DFT results

| crystal | case | method | result |
|---|---|---|---|
| aqueous [Ti(C2H5O2)(OH)3] | distorted trigonal bipyramidal, singlet, ligand bound by 1 alcohol O and 1 alcohol OH, protonated at coordinated alcohol O; ligand, in any protonation state: ethylene glycol | B3LYP-D4/C-PCM with no outer waters | bond length from Ti to the ligand's alcohol O 1.841 Å; bond length from Ti to the ligand's alcohol OH 2.342 Å; shortest Ti–O(hydroxo) bond distance 1.832 Å; longest Ti–OH bond length 1.851 Å |
| uncharged aqueous species [Ti(C4H4O6)(OH)2(H2O)2] | distorted octahedral, singlet, ligand bound by 1 alcohol O and 1 carboxyl O, protonated at alcohol O and carboxyl O; ligand, in any protonation state: L-tartrate | B3LYP-D4/C-PCM with no outer waters | bond length from Ti to the ligand's alcohol O 1.848 Å; Ti–O(carboxyl) bond length 2.062 Å; shortest Ti–O(hydroxo) bond distance 1.828 Å; longest Ti–OH bond length 1.836 Å; minimum Ti–O(H2O) bond distance 2.147 Å; max. titanium–water bond length r(Ti–O_w) 2.281 Å |